Computed values

We ran MACE-MPA-0 (machine-learned potential) on InBNP in P3m1 and found that its volume is 14.2 Å³ per atom.
When a (001) surface slab of NiCu4 (around 11 Å thick, {311} surface in the parent cubic setting) is calculated with WC, the work function is 4.54 eV.
When Bi substituting for Se (next to 3 Cd and 1 Zn) in CdZnSe2 in P3m1 (1 in 16) is calculated with DFT-PBEsol (remark: doubtful: the moment doesn't fit the electron count, so bands are partly filled on this k-mesh), the net spin magnetization integrated over the cell is 0.669 μB and the maximum spin magnetic moment on a single atom is 0.189 μB.
When Ga6AsP2Sb3 (10-10) in P31m (film thickness 6.2 Å) is calculated with DFT (LDA), the VBM depth below vacuum is 5.20 eV.
We ran PET-OMat-S (machine-learned potential) on In2GaAlAs2P2 in Pmm2 and found that its transverse wave speed cT in a polycrystalline solid is 2.750 km s⁻¹ and its Debye temperature from elastic constants is 311.7 K.
We ran DFT-PBE on 1T-PdTe2 (11-20) (film thickness 10.1 Å) and found that its DOS within ~0.2 eV of EF is 0.491 states/eV per atom.
We ran HSEsol on ordered Cd0.5Hg0.5Te (11-20) in P3m1 (film thickness 4.6 Å) and found that its computed E_gap is 2.58 eV.
When neutral antisite arsenic on the sulfur sublattice (site 2 of 3) in a sheet of ordered As2S1.5Se1.5 (30 atoms per supercell) is calculated with DFT-PBE, the computed widest gap in the density of states around EF is 0.660 eV and the computed energy separation between the highest filled and lowest empty states is 0.000 eV.
When PtAuIn4 in R-3m is calculated with DFT (LDA), the DOS within ~0.4 eV of EF is 0.372 states/eV per atom.
We ran DFT-PBEsol on GaB3N2P2 in Cm and found that its mean Ga–neighbor distance (2 nearest neighbors) is 1.962 Å.
When cubic GaN (1 1 0) (film thickness 9.5 Å) is calculated with DFT-PBEsol, the avg. NN distance rNN is 1.904 Å, the slab thickness d between the centres of the outermost atoms is 8.013 Å and the smallest interatomic separation is 1.844 Å.
We ran DFT-PBEsol on Li2Mg in Cmcm and found that its computed E_gap is 0.00 eV.
When CuPt-ordered Ga0.5Al0.5As (11-20) in R3m (film thickness 10.0 Å) is calculated with DFT (LDA), the avg. NN distance rNN is 2.425 Å, the slab thickness d between the centres of the outermost atoms is 8.428 Å and the smallest interatomic separation is 2.404 Å.
We ran DFT-PBEsol on Ga2Al3As3Sb2 (11-20) in R3m (film thickness 4.2 Å) and found that its VBM depth below vacuum is 5.29 eV.
We ran DFT-PBEsol on Ta2NbC3 in P-3m1 and found that its DOS within ~0.4 eV of EF is 0.318 states/eV per atom.
We ran PET-OMat-S (machine-learned potential) on CuAu-ordered Ga2SbAs in P-4m2 and found that its volume is 26.9 Å³ per atom.
When an indium-on-palladium substitution (site 1 of 2) in Pd3Ni4Ge4Si in Fmm2 (site fraction 1/6) is calculated with DFT (LDA) (remark: doubtful: it includes the strain energy of another functional's geometry), the energy of substitution is 1.30 eV.
We ran RPBE on the (11-20) surface of CoZnAsBr in R3m (7.0 Å film) and found that its work function is 4.28 eV.
When V substituting for Sn in HfSnS4 in P-3m1 (1 in 4) is calculated with PBE+D3(BJ), the energy of substitution is -0.32 eV.
When Sb substituting for Sn in Pt6GaSn in P4/mmm (1 in 4) is calculated with PET-MAD-S 1.6 (machine-learned potential), the energy of substitution is 0.61 eV.
We ran SevenNet-0 (machine-learned potential) on AlN in Fm-3m and found that its maximum zone-centre vibrational frequency of the computational cell is 713.5 1/cm.
When the neutral tantalum vacancy (site 2 of 3) in SrTaNO2 in C2/m (40 atoms per supercell) is calculated with DFT-PBEsol (remark: doubtful), the net spin magnetization integrated over the cell is 5 μB.
When neutral antisite sulfur on the selenium sublattice (site 3 of 4) in ordered GeS0.25Se1.75 in C2 (36-atom supercell, elemental reference states) is calculated with DFT-r2SCAN, the formation enthalpy is -0.14 eV.
We ran DFT-r2SCAN on Hf substituting for La in LaLuF6 in P2/m (1 in 4) and found that its length of lattice vector a is 4.414 Å, its lattice parameter b is 4.014 Å, its c is 6.869 Å, its average nearest-neighbor distance at the 8-coordinate dopant site is 2.217 Å and its relative change in volume per atom is -3.551 %.